crystal, symmetry, system, method, maximum first-shell bond length around tantalum [Å], average transverse strain [%]
TaW7, P2/m, -0.75% uniaxial strain along [001], DFT-PBEsol, 2.762, 0.216